{"compound": "Ga4Te3Se", "space_group": "P3m1", "method": "LDA", "remark": "doubtful: the gap is so narrow that the bands may be crossed or inverted", "computed E_gap [eV]": 0.14}
{"compound": "Al2NiPt3Y2", "space_group": "P3m1, #156", "method": "r2SCAN", "300 K lattice-scattering resistivity in the basal plane [μΩ cm]": 17.41, "ρ_ph(300 K) along c [μΩ cm]": 32.16, "electron-phonon coupling constant λ": 0.341, "conduction-electron mean free path at 300 K [nm]": 7.630}